First-principles data

Task: estimate the PBEsol result for ordered Ta0.5Nb0.5Ru2 (P-3m1, trigonal) (keeping the TaNbCo4 lattice).
Answer: density of states within about 0.4 eV of the Fermi level 0.737 states/eV per atom

Q: What does HSE06 give for AgInSTe (R3m)?
A: The volume is 29.5 Å³ per atom.

Q: What does PET-OMat-S (machine-learned potential) give for InGaSe2 (P4/mmm)?
A: The bulk modulus is 53 GPa.

Q: What does HSE06 give for Ba6MgPbO2 (Fm-3m, cubic) (biaxially strained by +2% in the (001) plane, cell otherwise fixed)?
A: The density of states within about 0.2 eV of the Fermi level is 0.838 states/eV per atom, the energy relative to the unstrained cell is 5.573 meV/atom and the mean in-plane stress, positive in tension is 1.233 GPa.

Task: estimate the HSE06 result for InAl4As4Sb (R3m, rhombohedral) ((0001)-plane biaxial strain: +0.5%).
Answer: computed band gap 1.30 eV

Q: What does r²SCAN give for Ta6PtAl (Pm-3, cubic) (keeping the V6PtAl lattice)?
A: The mean distance to the nearest neighbour is 2.460 Å and the mean distance from the Ta site to its 14 nearest neighbours is 2.778 Å.

Q: What does r²SCAN give for CuCN (P6mm, hexagonal)?
A: The hole mass (harmonic mean over directions) is 2.155 m_e.

Task: estimate the PBEsol result for HfZrTi6N8 (Fmmm).
Answer: volume 9.9 Å³ per atom

Task: estimate the SevenNet-0 (machine-learned potential) result for Sr4Bi2O (I4/mmm).
Answer: energy of formation -1.49 eV per atom

Q: What does rev-vdW-DF2 give for PbBrCl (Cmmm, orthorhombic) (keeping the CaBrCl lattice) (remark: without LO-TO splitting)?
A: The top optical phonon is 298 cm⁻¹.

Q: What does optB86b-vdW give for Ag2InSn (P21/m, monoclinic)?
A: The density of states within about 0.4 eV of the Fermi level is 0.360 states/eV per atom.

Q: What does r²SCAN give for Au2AgIn (I4/mmm) (on the lattice of Au2CuIn)?
A: The mean distance to the nearest neighbour is 2.842 Å and the mean distance from the Ag site to its 12 nearest neighbours is 2.891 Å.